Simulation summary

At the HSE06 hybrid DFT level, technetium at the silicon position (TcSi) in 4H-SiC (in its lowest form at each charge) (remark: not checked against measurements) shows a minimum principal component of the elastic dipole tensor for q = 0 (positive = expansive) of 6.3 eV, a median of the three elastic dipole tensor eigenvalues for the defect with charge 0 (positive when the crystal tends to expand) of 8.7 eV and a P1 in the 0 charge state (elastic dipole principal values ordered P1 ≥ P2 ≥ P3, positive for dilatation of the crystal) of 11.4 eV.

At the r2SCAN meta-GGA level, the zinc–lithium complex (Zn_Si–Li_i) in diamond cubic Si (in its lowest form at each charge) shows a minimum principal component of the elastic dipole tensor for q = 0 (positive = expansive) of -0.7 eV, a median of the three elastic dipole tensor eigenvalues for the defect with charge 0 (positive when the crystal tends to expand) of 6.3 eV and a P1 in the 0 charge state (elastic dipole principal values ordered P1 ≥ P2 ≥ P3, positive for dilatation of the crystal) of 7.5 eV.

According to DD-r²SCAN, the arsenic–vacancy complex (AsSi–VO) in low quartz (SiO2) (in its lowest form at each charge) (remark: the supercell may bias an open shell's anisotropy; not checked against measurements) has a minimum principal component of the elastic dipole tensor for q = 0 (positive = expansive) of -2.5 eV, a median of the three elastic dipole tensor eigenvalues for the defect with charge 0 (positive when the crystal tends to expand) of -1.4 eV and a P1 in the 0 charge state (elastic dipole principal values ordered P1 ≥ P2 ≥ P3, positive for dilatation of the crystal) of 3.0 eV.

At the r2SCAN meta-GGA level, the aluminum–vacancy complex (AlHf–VO) in polar orthorhombic HfO2 (No. 29) (in its lowest form at each charge) (remark: the supercell may bias an open shell's anisotropy; not checked against measurements) shows a minimum principal component of the elastic dipole tensor for q = 0 (positive = expansive) of -17.0 eV, a median of the three elastic dipole tensor eigenvalues for the defect with charge 0 (positive when the crystal tends to expand) of -11.3 eV and a P1 in the 0 charge state (elastic dipole principal values ordered P1 ≥ P2 ≥ P3, positive for dilatation of the crystal) of -1.3 eV.

According to DD-r²SCAN, tantalum at the gallium position (TaGa) in wurtzite GaN (in its lowest form at each charge) (remark: not checked against measurements) has a lowest eigenvalue of the elastic dipole tensor in charge state +2, with the Fermi level at the VBM (positive for lattice expansion) of 2.6 eV, an elastic dipole tensor, middle principal component, q = +2, EF at VBM, positive if the defect expands the lattice of 11.7 eV and a maximum eigenvalue of the elastic dipole tensor Pij for q = +2 and EF = E_VBM (positive = expansive) of 11.7 eV.

At the DD-r²SCAN level, the vacancy–hydrogen complex (V_O–H_i) in α-Al2O3 (No. 167) (in its lowest form at each charge) (remark: not checked against measurements) shows a lowest eigenvalue of the elastic dipole tensor in charge state -1, with the Fermi level at the VBM (positive for lattice expansion) of -4.0 eV, an elastic dipole tensor, middle principal component, q = -1, EF at VBM, positive if the defect expands the lattice of 7.1 eV and a maximum eigenvalue of the elastic dipole tensor Pij for q = -1 and EF = E_VBM (positive = expansive) of 20.7 eV.

According to r2SCAN meta-GGA, iron at the gallium position (FeGa) in β-Ga2O3 (in its lowest form at each charge) (remark: the supercell may bias an open shell's anisotropy; not checked against measurements) has a minimum principal component of the elastic dipole tensor for q = 0 (positive = expansive) of 1.9 eV, a median of the three elastic dipole tensor eigenvalues for the defect with charge 0 (positive when the crystal tends to expand) of 2.2 eV and a P1 in the 0 charge state (elastic dipole principal values ordered P1 ≥ P2 ≥ P3, positive for dilatation of the crystal) of 2.2 eV.

At the HSEsol level, the aluminum–fluorine complex (Al_Ga–F_i) in InGaZnO4 (No. 10) (with its cations ordered, in its lowest form at each charge) (remark: not checked against measurements) shows a lowest eigenvalue of the elastic dipole tensor in charge state -1, with the Fermi level at the VBM (positive for lattice expansion) of -2.3 eV, an elastic dipole tensor, middle principal component, q = -1, EF at VBM, positive if the defect expands the lattice of 6.4 eV and a maximum eigenvalue of the elastic dipole tensor Pij for q = -1 and EF = E_VBM (positive = expansive) of 11.7 eV.